Compound & Space group & Theory & Remark & Result \\
\hline
C3H4AgN3 & Pna21 & r2SCAN+rVV10 & - & first-neighbor distance r(C–H) 1.08 Å; first-neighbor distance r(C–N) 1.32 Å; first-neighbor distance r(Ag–N) 2.21 Å \\
monoclinic KSbPo$_2$ & C2/c & r2SCAN+rVV10 & - & m$_h$ at 11° to the (001) plane normal 0.45 m₀; hole effective mass at 11 degrees from the crystallographic a direction 0.86 m₀; hole effective mass along b 6.3 m₀ \\
tetragonal Sc-Hf-Bi compound ScHfBi & I4/mmm & r2SCAN & metallic, and in good metals electrons carry most of the heat & K/G 2.29; longitudinal wave velocity 3.66 km/s; transverse elastic wave velocity v$_t$ 1.92 km/s; average sound speed v$_{avg}$ 2.15 km/s; Debye temperature 222 K; minimum lattice contribution to the thermal conductivity 0.50 W m⁻¹ K⁻¹ \\
RhAuZn2 & I4/mmm & r2SCAN & - & interband imaginary permittivity ε″ at 3 eV 8.9; interband imaginary permittivity ε″ at 5 eV 7.5 \\